Computed values

a-InGaZnO4 cooled at a rate of 3 × 10¹² K/s, H atom (of a hydroxyl; nearest O at 1.017 and 1.54 Å; its O has Ga at 1.84 Å (which has 4 O), Ga at 1.99 Å (3 O)) at interstitial H (charge -1; as a hydroxyl; nearest metals Ga at 2.4 Å, Ga at 2.4 Å, Zn at 2.5 Å, In at 3.1 Å and In at 3.2 Å); HSE06 on r2SCAN geometries (remark: such values missed their lab check, which had only other elements; a learned potential made the glass; metals trap two of the electrons, and in HSE06 such forms are almost never as stable as charge +1; includes a lasting rearrangement of the glass); ²H quadrupole coupling constant C_Q 0.160 MHz; EFG asymmetry parameter η 0.10